Simulation summary

| compound | system | method | remark | mean tilt of the tails from the surface normal [degrees] |
|---|---|---|---|---|
| unmodified copper (100) | ordered monolayer of the carboxylic acid C13H23F3O2 (R-COOH → RCOO* + ½ H2, R = 12,12,12-trifluorododecyl), 4.51 × 10¹⁴ molecules/cm², 2 per cell | rev-vdW-DF2 | this kind of calculation missed its lab check; such tilts were far too large | 34 |
| bare (100) surface of TiC | ordered monolayer of the carboxylic acid C7H6O2 (R-COOH → RCOO* + ½ H2, R = phenyl), 3.06 × 10¹⁴ molecules/cm², 2 per cell | rev-vdW-DF2 | this kind of calculation missed its lab check; such tilts were far too large | 2.5 |
| bare tetragonal SrTiO3(001), TiO2-ended | ordered monolayer of the thiol C4H10S (R-SH → RS* + H*, R = butyl, H* on a surface anion), 4.95 × 10¹⁴ molecules/cm², 3 per cell | rev-vdW-DF2 | this kind of calculation missed its lab check; such tilts were far too large; protons moved, so the layer isn't quite the equation's product | 27.3 |
| bare (101) surface of anatase TiO2 | ordered monolayer of the carboxylic acid C12H22O2 (R-COOH → RCOO* + H*, R = undec-10-enyl, H* on a surface anion), 5.17 × 10¹⁴ molecules/cm², 2 per cell | rev-vdW-DF2 | this kind of calculation missed its lab check; such tilts were far too large | 28 |